InF$_{3}$ (R-3c) (relaxed from the R32 structure) was studied in DFT (PBEsol), where its ΔH$_{f}$ equals -2.50 eV/atom. When it is measured, the formation enthalpy is -1189 kJ/mol, or -3.081 eV/atom.
Ge$_{2}$SiN$_{4}$ (Cc) (-1% strain applied along the [010] axis) was studied in DFT (r2SCAN), where its electron effective mass equals 0.31 m_0.